Computed values

Q: What does HSE give for Al2Ni (Fm-3m) (remark: doubtful: it includes the strain energy of another functional's geometry)?
A: The enthalpy of formation is -0.48 eV/atom.

Q: What does r²SCAN give for AsLaNi2Sb (Cmcm) (remark: without LO-TO splitting)?
A: The highest-frequency Γ mode without LO–TO splitting is 254 cm-1.